Crystal & Case & Theory & Remark & Result \\
\hline
tBuNH2 adsorbed on hydroxylated α-Al2O3(0001), with 15.3 bridging OH per nm² & coverage 0.73 per nm², intact & ωB97M-V//r²SCAN+rVV10 & not checked against measurements & adsorption energy (negative if bound) -0.67 eV \\
MoOCl4 adsorbed on α-cristobalite SiO2(101) with 4.9 single silanols per nm² & coverage 0.61 per nm², intact & r²SCAN+rVV10 & this method missed its lab check & adsorption energy (negative if bound) -0.94 eV \\
H2 adsorbed on bare Ru(0001) & coverage 0.99 per nm², intact & RPBE & the same calculation in r2SCAN+rVV10 missed its lab check; partly dissociated, with a bond stretched by over 18%; at best metastable, as a reacted form is lower in r2SCAN+rVV10 & adsorption energy (negative if bound) -0.31 eV \\
SiF2 on Si-terminated NiSi2(111) & - & optB88-vdW//rev-vdW-DF2 & the same calculation in rev-vdW-DF2 missed its lab check & adsorption energy (negative if bound) -1.45 eV; formation energy (against HF(g), SiH4(g) and H2(g)) -2.64 eV \\
SiO on Ru/Si-terminated RuSi(110) (CsCl prototype) & - & r²SCAN+rVV10//rev-vdW-DF2 & the same calculation in rev-vdW-DF2 missed its lab check; a pose that displaces a surface atom is lower & adsorption energy (negative if bound) -2.31 eV; formation energy (against H2O(g), SiH4(g) and H2(g)) -0.56 eV \\
ZnMe2 adsorbed on hydroxylated wurtzite ZnO(10-10), with 3.0 terminal OH, 3.0 bridging OH and 3.0 H2O per nm² & adsorbed as the whole molecule, 0.75 per square nanometre & RPBE-D3//r²SCAN+rVV10 & not checked against measurements & adsorption energy (negative if bound) -0.52 eV \\
octafluorocyclobutane adsorbed on fluorinated monoclinic HfO2(-111), with 18.3 F per nm² & adsorbed as the whole molecule, 0.76 per square nanometre & HSE06-D3//r²SCAN+rVV10 & not checked against measurements; the surface is metastable, as it has a lower form & adsorption energy (negative if bound) -0.36 eV \\
Zr(NMe2)4 adsorbed on hydroxylated hexagonal La2O3(0001), with 10.0 OH per nm² & coverage 0.83 per nm², intact & rev-vdW-DF2//r²SCAN+rVV10 & not checked against measurements; one of several forms of this termination; the surface is metastable, as it has a lower form & adsorption energy (negative if bound) -1.72 eV \\
Ti(OiPr)4 adsorbed on TiN(111), with a full layer of NH in the places of the next N & adsorbed as the whole molecule, 0.68 per square nanometre & rev-vdW-DF2 & not checked against measurements; an idealized termination & adsorption energy (negative if bound) -0.97 eV \\
CO2 adsorption complex on OH-covered amorphous InGaZnO4, with 6.9 OH groups/nm² & adsorbed as the whole molecule, 0.86 per square nanometre & RPBE-D3//r²SCAN+rVV10 & not checked against measurements; one small patch, and a learned potential made the glass; the surface is metastable, as it has a lower form; at best metastable, as a reacted form is lower in r2SCAN+rVV10; a bond of the surface opens & adsorption energy (negative if bound) -0.41 eV \\
MgCp2 adsorbed on a free monolayer of MoS2 & coverage 0.72 per nm², intact & HSE06-D3//r²SCAN+rVV10 & not checked against measurements & adsorption energy (negative if bound) -0.67 eV \\
AlF/Mo(321) adsorption system & - & optB88-vdW//rev-vdW-DF2 & the same calculation in rev-vdW-DF2 missed its lab check & adsorption energy (negative if bound) -2.96 eV; formation energy (against Al(s), HF(g) and H2(g)) -3.12 eV \\
atomic N adsorbed on Ge(100)-(2×1), with one H on each dimer atom & coverage of 0.78 × 10¹⁴ cm⁻² & r²SCAN+rVV10 & not checked against measurements; at best metastable, as a reacted form is lower in r2SCAN+rVV10; a bond of the surface opens & adsorption energy (negative if bound) -3.26 eV; adsorption energy (against half a free N2 molecule) 1.54 eV \\
CpH adsorbed on Mo/Si-terminated tetragonal MoSi2(110) & - & RPBE//rev-vdW-DF2 & the same calculation in rev-vdW-DF2 missed its lab check & adsorption energy (negative if bound) -0.44 eV; formation energy (against CH4(g) and H2(g)) 6.06 eV \\
SF6/H/Si0.5Ge0.5(100)-(2×1) with 1 ML H, i.e. one H per surface dimer atom & adsorbed as the whole molecule, 0.82 per square nanometre & ωB97M-V//r²SCAN+rVV10 & not checked against measurements; one random arrangement of the alloy; at best metastable, as a reacted form is lower in r2SCAN+rVV10 & adsorption energy (negative if bound) -0.27 eV \\
Si2Cl6 adsorbed on bare bixbyite Y2O3(111) & coverage 0.52 per nm², intact & rev-vdW-DF2//r²SCAN+rVV10 & not checked against measurements; at best metastable, as a reacted form is lower in r2SCAN+rVV10 & adsorption energy (negative if bound) -2.11 eV \\
InEt3 adsorbed on hydroxylated β-Ga2O3(010), with 5.8 terminal OH and 5.8 bridging OH per nm² & adsorbed as the whole molecule, 0.73 per square nanometre & RPBE-D3//r²SCAN+rVV10 & not checked against measurements & adsorption energy (negative if bound) -1.11 eV \\
SiH2 adsorbed on the clean m-ZrO2(-111) surface & adsorbed as the whole molecule, 0.75 per square nanometre & rev-vdW-DF2//r²SCAN+rVV10 & not checked against measurements; a bond of the surface opens & adsorption energy (negative if bound) -1.90 eV \\
EtOH adsorbed on bare anatase TiO2(101) & adsorbed as the whole molecule, 0.86 per square nanometre & RPA+rSE@PBEsol//r²SCAN+rVV10 & this method missed its lab check & adsorption energy (negative if bound) -1.40 eV \\
atomic F adsorbed on GaN(0001), with OH on three in four of the top Ga atoms and H2O on the rest & coverage 0.95 per nm² & rev-vdW-DF2//r²SCAN+rVV10 & not checked against measurements; the slab has an unscreened polarization field; the surface is metastable, as it has a lower form; a bond of the surface opens & adsorption energy (negative if bound) -1.98 eV; adsorption energy (against half a free F2 molecule) -0.80 eV \\
F adatom on Ir(211) & - & optB88-vdW//rev-vdW-DF2 & the same calculation in rev-vdW-DF2 missed its lab check & adsorption energy (negative if bound) -4.22 eV; formation energy (against HF(g) and H2(g)) -0.42 eV \\
Si(100)-(2×1) with one F on each dimer atom and adsorbed Cl2 & adsorbed as the whole molecule, 0.85 per square nanometre & RPBE-D3//r²SCAN+rVV10 & not checked against measurements; at best metastable, as a reacted form is lower in r2SCAN+rVV10 & adsorption energy (negative if bound) -0.14 eV \\
O2 on CH2CHCH2-precovered Rh(111) (3.0 CH2CHCH2/nm²) & lateral cell area: 1.01 nm² & r²SCAN+rVV10//rev-vdW-DF2 & the same calculation in rev-vdW-DF2 missed its lab check on clean surfaces; the slab's lower magnetic state isn't used & adsorption energy (negative if bound) -1.89 eV \\
EtNH2 adsorbed on bare C54-TiSi2(001) & adsorbed as the whole molecule, 0.64 per square nanometre & rev-vdW-DF2 & not checked against measurements; the thin slab distorts; the surface is metastable, as it has a lower form & adsorption energy (negative if bound) -1.47 eV \\
RuCp2 adsorbed on AlN(0001), with NH2 on three in four of the top Al atoms and NH3 on the rest & adsorbed as the whole molecule, 1.00 per square nanometre & ωB97M-V//r²SCAN+rVV10 & not checked against measurements; the slab has an unscreened polarization field & adsorption energy (negative if bound) -0.61 eV \\
MoOCl4 adsorbed on bare Cu2O(111) & coverage 0.81 per nm², intact & HSE06-D3//r²SCAN+rVV10 & not checked against measurements; partly dissociated, with a bond stretched by over 18%; the gap nearly closes, so it's sensitive to the cell and method; distant slab atoms move, so it may depend on the cell's size; the surface is metastable, as it has a lower form; at best metastable, as a reacted form is lower in r2SCAN+rVV10 & adsorption energy (negative if bound) -3.70 eV \\
1,3-dimethylimidazol-2-ylidene adsorbed on amorphous Si3N4 with 4.3 NH2 and 4.3 NH per nm² & adsorbed as the whole molecule, 0.86 per square nanometre & ωB97M-V//r²SCAN+rVV10 & not checked against measurements; one small patch, and a learned potential made the glass; the surface is metastable, as it has a lower form & adsorption energy (negative if bound) -0.94 eV \\
Al(CH3CH(CH2)CH3)I2 adsorbate on Al3Ti(110) with Al termination & - & RPBE//rev-vdW-DF2 & the same calculation in rev-vdW-DF2 missed its lab check; an adsorbate has partly split; some starts fell apart, so it may be short-lived & adsorption energy (negative if bound) -0.84 eV; formation energy (against Al(s), CH4(g), HI(g) and H2(g)) 0.40 eV \\
HMe-amd adsorbed on Al/Sc-terminated Al3Sc(111) & HMe-amd: N,N'-dimethylacetamidine & rev-vdW-DF2 & this method missed its lab check & adsorption energy (negative if bound) -1.73 eV; formation energy (against CH4(g), NH3(g) and H2(g)) 2.81 eV \\
GaEt3 adsorbed on fluorinated bixbyite In2O3(111), with 10.1 F per nm² & adsorbed as the whole molecule, 0.56 per square nanometre & r²SCAN+rVV10 & not checked against measurements; the gap nearly closes, so it's sensitive to the cell and method; one of several forms of this termination; at best metastable, as a reacted form is lower in r2SCAN+rVV10 & adsorption energy (negative if bound) -1.39 eV \\
Hf(OEt)4 adsorbed on bare Cu(111) & adsorbed as the whole molecule, 0.67 per square nanometre & vdW-DF2 & the same calculation in r2SCAN+rVV10 missed its lab check; counts from the monomer, though the vapour can be largely dimers & adsorption energy (negative if bound) -0.80 eV \\
CH3(ads) on (Al,Ni)-terminated NiAl(110) with CO(ads) already present at 8.5 nm⁻² & lateral cell area: 0.94 nm² & optB88-vdW//rev-vdW-DF2 & the same calculation in rev-vdW-DF2 missed its lab check on clean surfaces & adsorption energy (negative if bound) -1.45 eV; change in adsorption energy from the clean surface (positive if weaker) 0.13 eV \\